Relaxed structures from a DFT study of these cases, among others:
- the reaction H(surface) + HCl(g) → Cl(surface) + H2(g) on diamond(100)-(2×1), with one H on each dimer atom, after replacing 1.0 H per nm² by Cl
- the reaction H(surface) + 1/2 Cl2(g) → Cl(surface) + 1/2 H2(g) on diamond(100)-(2×1), with one H on each dimer atom, after replacing 1.0 H per nm² by Cl
- the removal of one surface atom as CCl(g) on diamond(100)-(2×1), with one H on each dimer atom, after replacing 1.0 H per nm² by Cl
- the removal of one surface atom as CH(g) on diamond(100)-(2×1), with one H on each dimer atom
- the reaction H(surface) + HCl(g) → Cl(surface) + H2(g) on diamond(100)-(2×1), with one H on each dimer atom, after replacing 4.0 H per nm² by Cl
- the reaction H(surface) + 1/2 Cl2(g) → Cl(surface) + 1/2 H2(g) on diamond(100)-(2×1), with one H on each dimer atom, after replacing 4.0 H per nm² by Cl
- the removal of one surface atom as CCl(g) on diamond(100)-(2×1), with one H on each dimer atom, after replacing 4.0 H per nm² by Cl
- the removal of one surface atom as CCl2(g) on diamond(100)-(2×1), with one H on each dimer atom, after replacing 4.0 H per nm² by Cl

They can include metastable forms and reference structures, such as a clean host or a free molecule. Learned potentials proposed many of the starting structures, and made any amorphous part.

The surface at one coverage (C128ClH31), relaxed in r2SCAN+rVV10 with the first 64 atoms held:
160
Lattice="10.0616 0 0 0 10.0616 0 0 0 28" pbc="T T F"
H 0 0.053 2.001
H 2.515 0.054 2
H 5.031 0.055 2
H 7.546 0.054 2
H 0 2.539 2.028
H 2.516 2.54 2.028
H 5.031 2.541 2.029
H 7.546 2.54 2.028
H 0 5.085 2
H 2.516 5.085 2
H 5.031 5.085 2.001
H 7.546 5.085 2
H 0 7.57 2.028
H 2.517 7.57 2.029
H 5.031 7.57 2.028
H 7.544 7.57 2.029
C 0 0.473 3.012
C 2.515 0.473 3.011
C 5.031 0.474 3.012
C 7.546 0.473 3.011
C 0 2.096 3.029
C 2.515 2.097 3.029
C 5.031 2.097 3.03
C 7.546 2.097 3.029
C 0 5.504 3.012
C 2.515 5.504 3.012
C 5.031 5.504 3.012
C 7.546 5.504 3.012
C 0 7.127 3.03
C 2.516 7.127 3.03
C 5.031 7.127 3.029
C 7.546 7.127 3.03
C 1.258 0.11 3.818
C 3.773 0.11 3.818
C 6.288 0.11 3.818
C 8.804 0.11 3.818
C 1.258 2.446 3.843
C 3.773 2.446 3.844
C 6.289 2.446 3.844
C 8.804 2.446 3.843
C 1.258 5.141 3.818
C 3.773 5.141 3.819
C 6.288 5.141 3.819
C 8.804 5.141 3.818
C 1.258 7.477 3.843
C 3.774 7.477 3.843
C 6.288 7.477 3.843
C 8.804 7.477 3.843
C 1.258 3.808 4.638
C 3.773 3.808 4.638
C 6.289 3.808 4.638
C 8.804 3.808 4.638
C 1.258 8.839 4.638
C 3.773 8.839 4.638
C 6.288 8.839 4.638
C 8.804 8.839 4.638
C 1.258 1.258 4.823
C 3.773 1.258 4.823
C 6.288 1.258 4.823
C 8.804 1.258 4.823
C 1.258 6.289 4.823
C 3.773 6.289 4.824
C 6.288 6.289 4.824
C 8.804 6.289 4.823
C -0.001 3.809 5.564
C 2.515 3.809 5.563
C 5.032 3.809 5.564
C 7.546 3.809 5.564
C 0.001 8.839 5.562
C 2.516 8.839 5.563
C 5.03 8.839 5.562
C 7.546 8.839 5.562
C -0.001 1.261 5.675
C 2.515 1.26 5.674
C 5.032 1.261 5.675
C 7.546 1.261 5.675
C -0.001 6.292 5.676
C 2.515 6.292 5.675
C 5.031 6.292 5.676
C 7.546 6.292 5.676
C 0 2.557 6.458
C 2.515 2.554 6.454
C 5.031 2.557 6.458
C 7.546 2.556 6.458
C 0 7.587 6.457
C 2.515 7.586 6.457
C 5.03 7.587 6.457
C 7.546 7.587 6.457
C 0.001 0.008 6.566
C 2.515 0.007 6.567
C 5.03 0.008 6.566
C 7.546 0.008 6.566
C -0.001 5.039 6.571
C 2.515 5.039 6.569
C 5.031 5.039 6.572
C 7.546 5.04 6.573
C 1.259 2.557 7.306
C 3.772 2.557 7.306
C 6.291 2.556 7.311
C 8.801 2.556 7.311
C 1.258 7.589 7.309
C 3.773 7.589 7.309
C 6.288 7.59 7.307
C 8.805 7.59 7.307
C 1.258 0.008 7.492
C 3.772 0.008 7.493
C 6.286 0.007 7.489
C 8.806 0.007 7.489
C 1.258 5.039 7.495
C 3.773 5.039 7.495
C 6.291 5.043 7.501
C 8.802 5.043 7.501
C 1.259 1.369 8.287
C 3.772 1.369 8.287
C 6.286 1.364 8.286
C 8.806 1.364 8.285
C 1.259 3.704 8.309
C 3.772 3.704 8.309
C 6.284 3.709 8.325
C 8.809 3.709 8.325
C 1.257 6.402 8.291
C 3.774 6.402 8.291
C 6.29 6.408 8.293
C 8.803 6.408 8.293
C 1.258 8.738 8.313
C 3.773 8.738 8.313
C 6.287 8.741 8.309
C 8.805 8.741 8.309
C 0.002 1.718 9.102
C 2.515 1.72 9.101
C 5.029 1.718 9.102
C 7.546 1.699 9.093
C 0.009 3.339 9.12
C 2.515 3.342 9.118
C 5.022 3.339 9.12
C 7.546 3.315 9.116
C -0.001 6.755 9.105
C 2.515 6.753 9.104
C 5.032 6.755 9.105
C 7.546 6.769 9.104
C 0 8.377 9.119
C 2.515 8.375 9.119
C 5.031 8.377 9.119
C 7.546 8.383 9.113
H 0.001 1.281 10.105
H 2.515 1.281 10.104
H 5.03 1.281 10.105
H 7.546 1.281 10.103
H 0.015 3.754 10.128
H 2.515 3.76 10.128
H 5.016 3.754 10.128
H 2.515 6.315 10.107
H 5.035 6.316 10.107
H 7.546 6.344 10.106
H 10.057 6.316 10.107
H 2.515 8.793 10.131
H 5.032 8.796 10.13
H 7.546 8.804 10.124
H 10.06 8.796 10.13
Cl 7.546 3.9 10.84

A gas (CCl, net moment 1 μB), relaxed in r2SCAN+rVV10:
2
CCl
C 0 0.008 -0.824
Cl 0 -0.008 0.824

The surface at one coverage (C128Cl4H28), relaxed in r2SCAN+rVV10 with the first 64 atoms held:
160
Lattice="10.0616 0 0 0 10.0616 0 0 0 28" pbc="T T F"
H 0 0.053 2.001
H 2.515 0.054 2
H 5.031 0.055 2
H 7.546 0.054 2
H 0 2.539 2.028
H 2.516 2.54 2.028
H 5.031 2.541 2.029
H 7.546 2.54 2.028
H 0 5.085 2
H 2.516 5.085 2
H 5.031 5.085 2.001
H 7.546 5.085 2
H 0 7.57 2.028
H 2.517 7.57 2.029
H 5.031 7.57 2.028
H 7.544 7.57 2.029
C 0 0.473 3.012
C 2.515 0.473 3.011
C 5.031 0.474 3.012
C 7.546 0.473 3.011
C 0 2.096 3.029
C 2.515 2.097 3.029
C 5.031 2.097 3.03
C 7.546 2.097 3.029
C 0 5.504 3.012
C 2.515 5.504 3.012
C 5.031 5.504 3.012
C 7.546 5.504 3.012
C 0 7.127 3.03
C 2.516 7.127 3.03
C 5.031 7.127 3.029
C 7.546 7.127 3.03
C 1.258 0.11 3.818
C 3.773 0.11 3.818
C 6.288 0.11 3.818
C 8.804 0.11 3.818
C 1.258 2.446 3.843
C 3.773 2.446 3.844
C 6.289 2.446 3.844
C 8.804 2.446 3.843
C 1.258 5.141 3.818
C 3.773 5.141 3.819
C 6.288 5.141 3.819
C 8.804 5.141 3.818
C 1.258 7.477 3.843
C 3.774 7.477 3.843
C 6.288 7.477 3.843
C 8.804 7.477 3.843
C 1.258 3.808 4.638
C 3.773 3.808 4.638
C 6.289 3.808 4.638
C 8.804 3.808 4.638
C 1.258 8.839 4.638
C 3.773 8.839 4.638
C 6.288 8.839 4.638
C 8.804 8.839 4.638
C 1.258 1.258 4.823
C 3.773 1.258 4.823
C 6.288 1.258 4.823
C 8.804 1.258 4.823
C 1.258 6.289 4.823
C 3.773 6.289 4.824
C 6.288 6.289 4.824
C 8.804 6.289 4.823
C 0 3.81 5.562
C 2.516 3.809 5.564
C 5.031 3.808 5.563
C 7.545 3.809 5.564
C 0 8.841 5.562
C 2.517 8.84 5.564
C 5.031 8.839 5.563
C 7.545 8.84 5.564
C 0 1.262 5.675
C 2.515 1.261 5.675
C 5.031 1.259 5.674
C 7.547 1.261 5.675
C 0 6.293 5.675
C 2.515 6.292 5.676
C 5.031 6.29 5.675
C 7.547 6.292 5.676
C 0 2.559 6.455
C 2.515 2.556 6.458
C 5.031 2.553 6.455
C 7.546 2.556 6.458
C 0 7.59 6.455
C 2.516 7.587 6.458
C 5.031 7.584 6.455
C 7.546 7.586 6.458
C 0 0.009 6.568
C 2.515 0.008 6.569
C 5.031 0.008 6.569
C 7.546 0.008 6.57
C 0 5.04 6.569
C 2.515 5.039 6.57
C 5.031 5.038 6.569
C 7.546 5.039 6.57
C 1.255 2.56 7.308
C 3.776 2.557 7.308
C 6.286 2.557 7.308
C 8.807 2.56 7.308
C 1.255 7.591 7.308
C 3.776 7.588 7.308
C 6.286 7.588 7.308
C 8.807 7.591 7.308
C 1.257 0.012 7.495
C 3.774 0.006 7.495
C 6.288 0.006 7.495
C 8.805 0.012 7.495
C 1.257 5.043 7.495
C 3.774 5.036 7.495
C 6.288 5.036 7.495
C 8.805 5.043 7.495
C 1.257 1.373 8.284
C 3.767 1.364 8.296
C 6.294 1.364 8.296
C 8.804 1.373 8.284
C 1.264 3.713 8.319
C 3.773 3.705 8.308
C 6.288 3.705 8.308
C 8.798 3.713 8.319
C 1.257 6.404 8.284
C 3.767 6.395 8.296
C 6.294 6.395 8.296
C 8.804 6.404 8.284
C 1.264 8.744 8.319
C 3.774 8.736 8.308
C 6.288 8.736 8.308
C 8.798 8.744 8.319
C 0 1.718 9.092
C 2.508 1.723 9.104
C 5.031 1.741 9.095
C 7.553 1.723 9.104
C 0 3.326 9.111
C 2.522 3.342 9.121
C 5.031 3.347 9.109
C 7.539 3.342 9.121
C 0 6.749 9.092
C 2.508 6.754 9.104
C 5.031 6.772 9.095
C 7.553 6.754 9.104
C 0 8.357 9.111
C 2.522 8.373 9.12
C 5.031 8.378 9.109
C 7.539 8.373 9.121
H 0 1.31 10.098
H 2.497 1.288 10.102
H 7.564 1.288 10.102
H 5.031 3.733 10.123
H 2.533 3.757 10.128
H 7.529 3.757 10.128
H 0 6.341 10.098
H 2.497 6.319 10.102
H 7.564 6.319 10.102
H 2.533 8.788 10.128
H 5.031 8.764 10.123
H 7.529 8.788 10.128
Cl 5.031 1.125 10.799
Cl 0 3.919 10.823
Cl 5.031 6.156 10.799
Cl 0 8.95 10.823

A gas (CCl2), relaxed in r2SCAN+rVV10:
3
CCl2
C -0.005 -0.279 -0.602
Cl 1.406 0.146 0.288
Cl -1.401 0.133 0.313

The surface at one coverage (C128Cl8H24), relaxed in r2SCAN+rVV10 with the first 64 atoms held:
160
Lattice="10.0616 0 0 0 10.0616 0 0 0 28" pbc="T T F"
H 0 0.053 2.001
H 2.515 0.054 2
H 5.031 0.055 2
H 7.546 0.054 2
H 0 2.539 2.028
H 2.516 2.54 2.028
H 5.031 2.541 2.029
H 7.546 2.54 2.028
H 0 5.085 2
H 2.516 5.085 2
H 5.031 5.085 2.001
H 7.546 5.085 2
H 0 7.57 2.028
H 2.517 7.57 2.029
H 5.031 7.57 2.028
H 7.544 7.57 2.029
C 0 0.473 3.012
C 2.515 0.473 3.011
C 5.031 0.474 3.012
C 7.546 0.473 3.011
C 0 2.096 3.029
C 2.515 2.097 3.029
C 5.031 2.097 3.03
C 7.546 2.097 3.029
C 0 5.504 3.012
C 2.515 5.504 3.012
C 5.031 5.504 3.012
C 7.546 5.504 3.012
C 0 7.127 3.03
C 2.516 7.127 3.03
C 5.031 7.127 3.029
C 7.546 7.127 3.03
C 1.258 0.11 3.818
C 3.773 0.11 3.818
C 6.288 0.11 3.818
C 8.804 0.11 3.818
C 1.258 2.446 3.843
C 3.773 2.446 3.844
C 6.289 2.446 3.844
C 8.804 2.446 3.843
C 1.258 5.141 3.818
C 3.773 5.141 3.819
C 6.288 5.141 3.819
C 8.804 5.141 3.818
C 1.258 7.477 3.843
C 3.774 7.477 3.843
C 6.288 7.477 3.843
C 8.804 7.477 3.843
C 1.258 3.808 4.638
C 3.773 3.808 4.638
C 6.289 3.808 4.638
C 8.804 3.808 4.638
C 1.258 8.839 4.638
C 3.773 8.839 4.638
C 6.288 8.839 4.638
C 8.804 8.839 4.638
C 1.258 1.258 4.823
C 3.773 1.258 4.823
C 6.288 1.258 4.823
C 8.804 1.258 4.823
C 1.258 6.289 4.823
C 3.773 6.289 4.824
C 6.288 6.289 4.824
C 8.804 6.289 4.823
C 0 3.81 5.562
C 2.515 3.808 5.564
C 5.031 3.81 5.562
C 7.546 3.808 5.564
C 0 8.841 5.562
C 2.516 8.839 5.564
C 5.031 8.841 5.562
C 7.546 8.839 5.564
C 0 1.262 5.676
C 2.515 1.26 5.674
C 5.031 1.261 5.676
C 7.546 1.26 5.674
C 0 6.292 5.676
C 2.515 6.291 5.674
C 5.031 6.292 5.676
C 7.546 6.291 5.674
C 0 2.559 6.456
C 2.515 2.553 6.456
C 5.031 2.559 6.456
C 7.546 2.553 6.456
C 0 7.59 6.456
C 2.515 7.583 6.456
C 5.031 7.589 6.456
C 7.546 7.583 6.456
C 0 0.007 6.569
C 2.515 0.009 6.569
C 5.031 0.007 6.569
C 7.546 0.009 6.569
C 0 5.038 6.569
C 2.515 5.04 6.569
C 5.031 5.038 6.569
C 7.546 5.04 6.569
C 1.258 2.558 7.308
C 3.773 2.558 7.308
C 6.289 2.558 7.308
C 8.804 2.558 7.308
C 1.258 7.589 7.308
C 3.773 7.589 7.308
C 6.288 7.589 7.308
C 8.804 7.589 7.308
C 1.258 0.009 7.495
C 3.773 0.009 7.495
C 6.288 0.009 7.495
C 8.804 0.009 7.495
C 1.258 5.04 7.495
C 3.773 5.04 7.495
C 6.289 5.04 7.495
C 8.804 5.04 7.495
C 1.26 1.367 8.29
C 3.771 1.367 8.29
C 6.291 1.367 8.29
C 8.802 1.367 8.29
C 1.255 3.711 8.314
C 3.776 3.711 8.314
C 6.286 3.711 8.314
C 8.806 3.711 8.314
C 1.26 6.398 8.29
C 3.771 6.398 8.29
C 6.291 6.398 8.29
C 8.802 6.398 8.29
C 1.255 8.742 8.314
C 3.776 8.742 8.314
C 6.286 8.742 8.314
C 8.806 8.742 8.314
C 0 1.746 9.102
C 2.515 1.714 9.09
C 5.031 1.746 9.102
C 7.546 1.714 9.09
C 2.515 3.32 9.119
C 7.546 3.32 9.119
C 0 3.351 9.106
C 5.031 3.351 9.106
C 2.515 6.745 9.09
C 7.546 6.745 9.09
C 0 6.777 9.102
C 5.031 6.777 9.103
C 0 8.382 9.106
C 2.515 8.351 9.119
C 5.031 8.382 9.106
C 7.546 8.351 9.119
H 2.516 1.296 10.09
H 7.546 1.296 10.09
H 0 3.745 10.115
H 5.031 3.745 10.115
H 2.516 6.327 10.09
H 7.546 6.327 10.09
H 0 8.776 10.115
H 5.031 8.776 10.115
Cl 0 1.163 10.793
Cl 5.031 1.163 10.793
Cl 2.515 3.876 10.819
Cl 7.546 3.876 10.819
Cl 0 6.193 10.793
Cl 5.031 6.193 10.793
Cl 2.515 8.907 10.819
Cl 7.546 8.907 10.819

The surface at one coverage (C128Cl12H20), relaxed in r2SCAN+rVV10 with the first 64 atoms held:
160
Lattice="10.0616 0 0 0 10.0616 0 0 0 28" pbc="T T F"
H 0 0.053 2.001
H 2.515 0.054 2
H 5.031 0.055 2
H 7.546 0.054 2
H 0 2.539 2.028
H 2.516 2.54 2.028
H 5.031 2.541 2.029
H 7.546 2.54 2.028
H 0 5.085 2
H 2.516 5.085 2
H 5.031 5.085 2.001
H 7.546 5.085 2
H 0 7.57 2.028
H 2.517 7.57 2.029
H 5.031 7.57 2.028
H 7.544 7.57 2.029
C 0 0.473 3.012
C 2.515 0.473 3.011
C 5.031 0.474 3.012
C 7.546 0.473 3.011
C 0 2.096 3.029
C 2.515 2.097 3.029
C 5.031 2.097 3.03
C 7.546 2.097 3.029
C 0 5.504 3.012
C 2.515 5.504 3.012
C 5.031 5.504 3.012
C 7.546 5.504 3.012
C 0 7.127 3.03
C 2.516 7.127 3.03
C 5.031 7.127 3.029
C 7.546 7.127 3.03
C 1.258 0.11 3.818
C 3.773 0.11 3.818
C 6.288 0.11 3.818
C 8.804 0.11 3.818
C 1.258 2.446 3.843
C 3.773 2.446 3.844
C 6.289 2.446 3.844
C 8.804 2.446 3.843
C 1.258 5.141 3.818
C 3.773 5.141 3.819
C 6.288 5.141 3.819
C 8.804 5.141 3.818
C 1.258 7.477 3.843
C 3.774 7.477 3.843
C 6.288 7.477 3.843
C 8.804 7.477 3.843
C 1.258 3.808 4.638
C 3.773 3.808 4.638
C 6.289 3.808 4.638
C 8.804 3.808 4.638
C 1.258 8.839 4.638
C 3.773 8.839 4.638
C 6.288 8.839 4.638
C 8.804 8.839 4.638
C 1.258 1.258 4.823
C 3.773 1.258 4.823
C 6.288 1.258 4.823
C 8.804 1.258 4.823
C 1.258 6.289 4.823
C 3.773 6.289 4.824
C 6.288 6.289 4.824
C 8.804 6.289 4.823
C 2.51 3.812 5.565
C 5.031 3.81 5.558
C 7.55 3.804 5.563
C 10.06 3.808 5.566
C 2.516 8.841 5.558
C 5.037 8.843 5.565
C 7.548 8.839 5.566
C 10.058 8.835 5.563
C 0 1.26 5.67
C 2.518 1.266 5.675
C 5.03 1.261 5.678
C 7.541 1.256 5.677
C 0.005 6.287 5.677
C 2.516 6.291 5.678
C 5.028 6.297 5.676
C 7.546 6.29 5.67
C 7.541 2.542 6.46
C 2.51 2.57 6.46
C 5.027 2.559 6.454
C 10.057 2.552 6.454
C 0.005 7.572 6.46
C 2.519 7.59 6.454
C 5.036 7.601 6.46
C 7.551 7.583 6.454
C 2.521 0.007 6.557
C 5.037 0.007 6.579
C 7.54 0.01 6.58
C 10.056 0.008 6.557
C 0.006 5.041 6.58
C 2.509 5.037 6.58
C 5.025 5.038 6.558
C 7.553 5.039 6.557
C 8.803 2.542 7.308
C 1.244 2.564 7.311
C 3.773 2.574 7.309
C 6.275 2.553 7.31
C 1.271 7.584 7.31
C 3.773 7.605 7.309
C 6.303 7.594 7.311
C 8.805 7.573 7.308
C 1.258 0.008 7.456
C 3.788 0.01 7.494
C 6.288 0.009 7.536
C 8.789 0.006 7.494
C 1.258 5.04 7.536
C 3.758 5.041 7.494
C 6.289 5.039 7.456
C 8.819 5.037 7.494
C 1.252 1.354 8.239
C 3.767 1.374 8.239
C 3.779 6.405 8.239
C 6.294 6.385 8.24
C 6.277 1.374 8.343
C 8.794 1.355 8.338
C 6.284 3.724 8.267
C 8.798 3.704 8.267
C 1.269 6.405 8.343
C 8.813 6.386 8.338
C 8.81 8.735 8.267
C 1.262 8.755 8.266
C 1.246 3.702 8.37
C 3.764 3.721 8.363
C 6.3 8.733 8.37
C 3.782 8.752 8.363
C 2.507 1.656 9.013
C 7.538 3.406 9.033
C 5.039 6.687 9.013
C 0.008 8.437 9.033
C 0.017 1.694 9.105
C 4.99 1.732 9.107
C 10.02 3.333 9.128
C 5.048 3.37 9.125
C 7.53 6.724 9.105
C 2.557 6.763 9.107
C 2.498 8.401 9.124
C 7.588 8.363 9.128
C 7.532 1.826 9.161
C 2.502 3.234 9.178
C 0.015 6.856 9.161
C 5.045 8.265 9.178
H 2.509 1.167 9.97
H 7.54 3.868 10.002
H 5.037 6.198 9.97
H 0.006 8.899 10.002
Cl 0.206 1.046 10.729
Cl 4.74 1.062 10.694
Cl 9.766 3.944 10.74
Cl 2.806 6.093 10.694
Cl 7.34 6.077 10.729
Cl 7.842 8.975 10.74
Cl 5.237 3.981 10.766
Cl 2.31 9.012 10.766
Cl 7.493 1.7 10.955
Cl 2.466 3.318 10.977
Cl 0.054 6.731 10.955
Cl 5.08 8.349 10.977

The surface at one coverage (C128Cl16H16), relaxed in r2SCAN+rVV10 with the first 64 atoms held:
160
Lattice="10.0616 0 0 0 10.0616 0 0 0 28" pbc="T T F"
H 0 0.053 2.001
H 2.515 0.054 2
H 5.031 0.055 2
H 7.546 0.054 2
H 0 2.539 2.028
H 2.516 2.54 2.028
H 5.031 2.541 2.029
H 7.546 2.54 2.028
H 0 5.085 2
H 2.516 5.085 2
H 5.031 5.085 2.001
H 7.546 5.085 2
H 0 7.57 2.028
H 2.517 7.57 2.029
H 5.031 7.57 2.028
H 7.544 7.57 2.029
C 0 0.473 3.012
C 2.515 0.473 3.011
C 5.031 0.474 3.012
C 7.546 0.473 3.011
C 0 2.096 3.029
C 2.515 2.097 3.029
C 5.031 2.097 3.03
C 7.546 2.097 3.029
C 0 5.504 3.012
C 2.515 5.504 3.012
C 5.031 5.504 3.012
C 7.546 5.504 3.012
C 0 7.127 3.03
C 2.516 7.127 3.03
C 5.031 7.127 3.029
C 7.546 7.127 3.03
C 1.258 0.11 3.818
C 3.773 0.11 3.818
C 6.288 0.11 3.818
C 8.804 0.11 3.818
C 1.258 2.446 3.843
C 3.773 2.446 3.844
C 6.289 2.446 3.844
C 8.804 2.446 3.843
C 1.258 5.141 3.818
C 3.773 5.141 3.819
C 6.288 5.141 3.819
C 8.804 5.141 3.818
C 1.258 7.477 3.843
C 3.774 7.477 3.843
C 6.288 7.477 3.843
C 8.804 7.477 3.843
C 1.258 3.808 4.638
C 3.773 3.808 4.638
C 6.289 3.808 4.638
C 8.804 3.808 4.638
C 1.258 8.839 4.638
C 3.773 8.839 4.638
C 6.288 8.839 4.638
C 8.804 8.839 4.638
C 1.258 1.258 4.823
C 3.773 1.258 4.823
C 6.288 1.258 4.823
C 8.804 1.258 4.823
C 1.258 6.289 4.823
C 3.773 6.289 4.824
C 6.288 6.289 4.824
C 8.804 6.289 4.823
C 2.522 3.796 5.493
C 5.024 3.796 5.493
C 7.554 3.796 5.493
C 10.054 3.796 5.493
C 0.007 8.827 5.493
C 2.508 8.827 5.493
C 5.038 8.827 5.493
C 7.539 8.827 5.493
C 2.53 1.268 5.738
C 5.016 1.268 5.738
C 7.561 1.268 5.738
C 10.047 1.268 5.738
C 0.015 6.299 5.738
C 2.501 6.299 5.738
C 5.045 6.299 5.739
C 7.532 6.299 5.738
C 2.528 2.622 6.513
C 5.018 2.622 6.513
C 7.559 2.622 6.513
C 10.049 2.622 6.513
C 0.008 4.958 6.523
C 2.508 4.958 6.523
C 5.038 4.958 6.523
C 7.539 4.958 6.523
C 0.013 7.653 6.513
C 2.503 7.653 6.513
C 5.043 7.653 6.513
C 7.534 7.653 6.513
C 2.523 9.989 6.522
C 5.023 9.989 6.523
C 7.554 9.989 6.522
C 10.054 9.989 6.522
C 1.258 2.991 7.255
C 3.773 3.006 7.345
C 6.289 2.991 7.255
C 8.804 3.006 7.345
C 1.258 4.515 7.318
C 6.289 4.515 7.319
C 3.773 4.663 7.274
C 8.804 4.663 7.273
C 1.258 8.037 7.344
C 3.773 8.022 7.255
C 6.288 8.037 7.345
C 8.804 8.022 7.255
C 3.773 9.546 7.318
C 8.804 9.546 7.318
C 1.258 9.694 7.273
C 6.288 9.694 7.273
C 1.258 3.24 8.702
C 6.289 3.239 8.702
C 3.773 8.271 8.701
C 8.804 8.27 8.702
Cl 1.258 0.489 8.817
Cl 6.289 0.489 8.818
C 3.773 2.818 8.808
C 8.804 2.818 8.807
Cl 3.773 5.519 8.818
Cl 8.804 5.519 8.818
C 1.258 7.849 8.807
C 6.288 7.849 8.807
C 2.539 3.049 9.459
C 5.007 3.049 9.459
C 7.57 3.049 9.459
C 10.038 3.049 9.459
C 0.024 8.08 9.459
C 2.492 8.08 9.459
C 5.055 8.08 9.459
C 7.522 8.08 9.459
C 2.547 3.255 10.841
C 4.999 3.255 10.841
C 7.578 3.255 10.841
C 10.03 3.255 10.841
C 0.031 8.286 10.841
C 2.484 8.286 10.841
C 5.062 8.286 10.841
C 7.515 8.286 10.841
C 3.773 3.361 11.516
C 8.804 3.361 11.516
C 1.258 8.392 11.516
C 6.289 8.392 11.516
C 1.258 3.45 11.584
C 6.289 3.45 11.584
C 3.773 8.481 11.584
C 8.804 8.481 11.584
Cl 3.773 0.15 12.121
Cl 8.804 0.149 12.121
Cl 1.258 5.18 12.121
Cl 6.288 5.18 12.121
Cl 1.258 2.204 12.902
Cl 6.289 2.204 12.902
Cl 3.773 7.235 12.902
Cl 8.804 7.235 12.902
Cl 3.773 3.767 13.186
Cl 8.804 3.767 13.186
Cl 1.258 8.798 13.186
Cl 6.289 8.798 13.186
